First-principles data

rhombohedral Mg₂NiZnSn₂(112̄0) (R3m), film thickness 6.5 Å by DFT (LDA) (remark: doubtful: it includes the strain energy of another functional's geometry) => surface energy 1.17 J m-2
rock-salt barium telluride(110) (Fm3̄m), film thickness 5.0 Å by hybrid DFT (HSE06) => computed lowest direct bandgap 3.145 eV